Computed values

Q: What does DFT-HSE06 give for Si incorporated on the Ca sublattice in calcium fluoride [Fm-3m, #225] (remark: this charge state isn't settled)?
A: The distance from the Si atom to its nearest neighbour, F (charge -3) is 2.18 Å, the displacement of the Si atom from the lattice site (charge -3) is 1.15 Å, the distance from the Si atom to its nearest neighbour, F (charge -4) is 2.29 Å and the displacement of the Si atom from the lattice site (charge -4) is 1.18 Å.